Within HSE06 hybrid DFT, the Cr(Zn) defect in ZnO (q = +2, 2 unpaired spins) is found to have a chromium–oxygen distance for the 4 closest oxygen neighbors of 1.79 Å and a Cr–O bond-stretching stiffness for each of the 4 O atoms closest to Cr of 15.0 eV/Å².